Computed values

| Crystal | Space group | Case | Theory | Remark | Formation energy [eV] |
|---|---|---|---|---|---|
| BiSbTe3 | Pmc2_1, orthorhombic | neutral Te_Bi center (site 1 of 2), 40-atom host supercell, chemical potentials taken from the elemental phases | PBE+D3 | doubtful: it includes the strain energy of another functional's geometry | 1.03 |
| AgCuAl2O4 | P-6m2, hexagonal | neutral O_i center, 32-atom host supercell, chemical potentials taken from the elemental phases | SevenNet-0 (machine-learned potential) | - | 0.68 |
| Mg5ZnO6 | C2/m, monoclinic | neutral Vac_Mg center (site 3 of 3), 24-atom host supercell, chemical potentials taken from the elemental phases | PBEsol | - | 8.35 |
| C | Fd-3m, cubic | neutral H_i center, 32-atom host supercell, chemical potentials taken from the elemental phases | PET-OMat-S+D3(BJ) (machine-learned potential) | - | 3.40 |
| Ga5AlSb6 | P3m1 | neutral Sb vacancy (site 4 of 6), 36-atom cell, from the pure elements | r2SCAN+rVV10 | doubtful: it includes the strain energy of another functional's geometry | 3.41 |
| HfTe3 | - | neutral Hf vacancy in a sheet, 32-atom cell, Hf-rich | PBE | doubtful: it includes the strain energy of another functional's geometry | 3.76 |
| Al3N2P | P3m1, trigonal | neutral Vac_Al center (site 3 of 6), 36-atom host supercell, chemical potentials taken from the elemental phases | PBE | - | 4.67 |
| SnO | Pmn21 | neutral H interstitial, under +2.4% of biaxial strain in the (010) plane, 32-atom cell, Sn-rich | rVV10 | - | 1.03 |
| Au2O3 | Fdd2, orthorhombic | neutral Vac_O center (2-fold site), supercell of 30 atoms, under gold-rich conditions | AM05 | doubtful: it includes the strain energy of another functional's geometry | 0.69 |
| Cs2PdCl4 | P4/mmm, tetragonal | neutral Vac_Cl center, 28-atom host supercell, chemical potentials taken from the elemental phases | PET-OMat-S (machine-learned potential) | - | 2.55 |
| CdZnTe2 | P3m1 | neutral Cu interstitial, 36-atom cell, from the pure elements | MACE-MPA-0 (machine-learned potential) | - | 1.09 |
| NbWMoSi6 | Fmm2, orthorhombic | neutral Vac_Si center (next to 1 Mo, 3 Nb, 5 Si and 1 W), 27-atom host supercell, chemical potentials taken from the elemental phases | PET-OMat-S (machine-learned potential) | - | 2.54 |